Q: What does PBE0-D3(BJ)//ωB97X-D3(BJ) give for the gas-phase dissociative electron attachment e⁻ + Mo(iPrCp)2 → Mo(iPrCp) + iPrCp⁻ (remark: not checked against measurements)?
A: The thermochemical reaction threshold ΔE(0 K) is 3.77 eV.

Q: What does rev-vdW-DF2 on r2SCAN+rVV10 geometries give for one Ar atom on free-standing monolayer h-BN with a single N vacancy (the relaxed defect's two sides differ, and one is called the upper, at the transition state for passing through)?
A: The M_tot (spin) is 1 μB, the size of the largest atomic moment that opposes the main one (in its PAW sphere) is 0.32 μB and the size of the largest atomic moment (in its PAW sphere) is 0.35 μB.